- Al(N(CH<sub>3</sub>)<sub>3</sub>)* → Al* + N(CH<sub>3</sub>)<sub>3</sub>* on the Mo(110) surface: rev-vdW-DF2 (remark: this method puts whole depositions too far uphill) reaction energy for separately adsorbed reactants and products 0.26 eV
- amorphous SiO2 with 4.1 OH per nm², reaction O-H* + (O)2Al(OiPr)* → (O)3Al* + iPrOH (later ligand exchange; following O-H* + AlMe2(OiPr) → O-AlMe(OiPr)* + CH4 and then O-H* + O-AlMe(OiPr)* → (O)2Al(OiPr)* + CH4; the grafted Al is bonded to two O, one OH and one Si of the surface), 1.45 nm² cell: RPBE//r2SCAN+rVV10 (remark: not checked against measurements; one patch of a glass that a learned potential made) overall reaction energy, products separated 1.67 eV, reaction energy to the separated products at the best site found 1.75 eV, reaction energy ΔE before by-product desorption, products adsorbed 0.17 eV, E<sub>des</sub> (product) 1.50 eV
- clean Ru(0001), reaction SiH2(NEt2)2 → SiH(NEt2)2* + H* (SiH2(NEt2)2 = bis(diethylamino)silane), 1.57 nm² cell: RPBE//r2SCAN+rVV10 (remark: not checked against measurements) ΔE<sub>r</sub> for forming the adsorbed products from the non-interacting reactants -1.45 eV
- decomposition of surface-bound Ni(CH<sub>2</sub>CHCH<sub>2</sub>)<sub>2</sub> to surface-bound Ni(CH<sub>2</sub>CHCH<sub>2</sub>)(CH<sub>2</sub>CHCH) and hydrogen adatom on Ni(111): rev-vdW-DF2 (remark: this method puts whole depositions too far uphill) reaction energy for separately adsorbed reactants and products -0.48 eV
- elementary step NHNH* → 2NH* on the Cu(111) surface: rev-vdW-DF2 (remark: not checked against measurements) reaction energy for separately adsorbed reactants and products -0.92 eV